* Suzuki-type Cl₈MgNa₆: HSE a-axis lattice thermal conductivity at room temperature (BTE, HSE06) 1.22 W/(m K), HSE06-BTE κl ∥ b at room temperature 1.22 W/(m K), c-axis κl at room temperature obtained by solving the BTE at the HSE06 level 1.22 W/(m K), Λ50 at room temperature (phonon BTE, HSE06) 7.0 nm, average isotopically pure lattice thermal conductivity at room temperature (BTE, HSE06) 1.22 W/(m K), four-phonon scattering rate normalized to the total rate for heat-carrying phonons at room temperature (BTE at the HSE06 level) 15.5 %
* zircon (O₄SiZr), gap: HSE06, wavelength: 589, thickness: 500: r2SCAN with independent particles and HSE06's gap, where absorption reaches 1 per μm (remark: by direct transitions alone, 0.32 eV above the indirect gap) absorption onset (α = 1 μm⁻¹) 6.77 eV
* rhombohedral calcium bismuth oxide (CaBi₃O₆) in R3̄: r2SCAN+rVV10 D_calc 8.03 g/cc, E_hull (compound itself excluded from the hull) 97 meV/atom, cohesive energy (E_coh) 4.31 eV atom⁻¹, Fermi-level density of states 0.25 per eV per atom
* cubic molybdenum osmium carbide (Mo₃Os₂C) in P4₁32, (111) surface plane: r²SCAN surface energy per unit area 3.07 J m⁻²